Calculated properties

Crystal	Symmetry	Method	Free-ion μ_eff of the f ion at room temperature [μ_B]
Sm3YS4	Pm-3m, cubic	the free ion's multiplets	1.6
Cs2ErInBr6	P21/c, monoclinic	the free ion's multiplets	9.6